Simulation summary

compound & case & functional & remark & calculated bandgap [eV] & expt. \\
\hline
trigonal Te & +1.2% uniaxial strain parallel to [0001] & rev-vdW-DF2 & doubtful: the gap is so narrow that the bands may be crossed or inverted & 0.02 & unstrained Te (P3121): band gap 0.33 eV (0 K) \\